Computed values

At the r2SCAN meta-GGA level, La4NiPt3Si4 in C2 (pressure: 1 GPa) shows an a-axis lattice constant of 5.994 Å, a b lattice parameter of 14.42 Å, a length of lattice vector c of 5.995 Å, a theoretical density of 8.412 g/cc, an average distance from each atom to its closest neighbor of 2.633 Å and a shortest Pt–X distance (X in the first shell) of 2.445 Å. According to r2SCAN meta-GGA, chalcopyrite cadmium germanium arsenide has an a-axis lattice constant of 5.981 Å, a length of lattice vector c of 11.30 Å, a theoretical density of 5.504 g/cc, an average distance from each atom to its closest neighbor of 2.496 Å, a shortest Ge–X distance (X in the first shell) of 2.446 Å and a longest Ge bond length in the first coordination shell of 2.446 Å. Measurements on it find a = 5.943, c = 11.217 Å (tetragonal) and a density of 5.6 g/cm³ (crystalline state).